Calculated properties

We ran HISS on a (10-10)-oriented surface of TiNiSi [P-62m, #189] (10.5 Å slab) and found that its density of states within about 0.2 eV of the Fermi level is 0.369 states/eV per atom. When a (010)-oriented surface of In<sub>4</sub>PAs<sub>3</sub> [Cm, #8] (8.5 Å slab) is calculated with HSE06, the ionization energy is 5.4 eV.